Formula  Space group  experimental value  Method  Remark  Magnetic moment per atom [μB per atom]
Li2CdGeS4  Pmn21  -  r²SCAN+rVV10  -  0.0
rhombohedral magnesium fluoride  R-3, no. 148  -  r²SCAN+U  -  0.0
tetragonal Tl2CoPdF6  P4/mmm, no. 123  -  r²SCANh  -  0.0
ZrSb2  Pnma  -  r2SCAN meta-GGA  -  0.0
monoclinic CuNiCo3O8  Cm, no. 8  -  r²SCAN+U  -  0.0
monoclinic Li2Pd2PtS4  C2/m, no. 12  -  r²SCAN+rVV10  -  0.0
rhombohedral KNbO3  R3m  -  DFT (PBE)  -  0.0
rhombohedral CaHg6F8  R-3m, no. 166  -  r²SCAN+rVV10  -  0.0
rhombohedral LiFe3O6  R3, no. 146  -  r²SCAN+U  -  0.3
YTaO3(TeO3)  P21/m  -  DFT (PBE)  -  0.0
tetragonal CsAuF3  I4/mmm, no. 139  -  r²SCAN+rVV10  -  0.0
CaLa3C  R-3m  -  r²SCAN+rVV10  -  0.1
trigonal Ba3PdPt5  P-3m1, no. 164  -  r2SCAN meta-GGA  -  0.0
orthorhombic Ra2VNF6  Cmmm, no. 65  -  r²SCAN+U  -  0.0
monoclinic Na3Mg2SbO6  C2/m, no. 12  -  r2SCAN meta-GGA  -  0.0
orthorhombic MgGaBiTe  Pmm2, no. 25  -  r²SCAN+rVV10  -  0.0
trigonal La2GeI2  P-3m1, no. 164  -  vdW-DF-cx  -  0.0
rhombohedral SiPH6Br  R3, no. 146  -  r²SCAN+D4  -  0.0
rhombohedral BiFeO3  R3c  BiFeO3 (perovskite): saturation moment per atom 0.01 μB (in a saturating field, 5 K, weak ferromagnetism of canted antiferromagnet, epitaxial film, SQUID magnetometry)  PBE+U  -  0.0
tetragonal dicalcium ferrite  I-42m, no. 121  -  r²SCAN+U+rVV10  -  0.0
monoclinic zinc disulfate  P2_1, no. 4  -  DFT (PBE)  -  0.0
rhombohedral CsCa(NO2)3  R3, no. 146  -  HSE06 hybrid DFT  -  0.0
hexagonal CsRbS  P6_3/mmc, no. 194  -  HSEsol  -  0.0
α-diniobium carbide  Pnma, no. 62  -  r2SCAN meta-GGA  -  0.0
rhombohedral LiZr2N3  R-3m, no. 166  -  r2SCAN meta-GGA  -  0.0
C15 ScIr2  -  -  DFT (PBE)  -  0.0
tetragonal Cu2MgBr4  P-42m, no. 111  -  r²SCAN+rVV10  -  0.0
monoclinic lead manganite  P2/c, no. 13  -  r²SCAN+rVV10  the magnetic order is undecided  0.6
hexagonal Rb3NiCl5  P6_3/mcm, no. 193  -  r²SCAN+U  the magnetic order is undecided  0.2
triclinic GdGaWO6  P-1, no. 2  -  r2SCAN meta-GGA  -  0.0
orthorhombic Li4Eu3Sb4  Immm, no. 71  -  r²SCAN+rVV10  -  1.9
orthorhombic selenium dioxide  Cccm, no. 66  -  r²SCAN+rVV10  -  0.0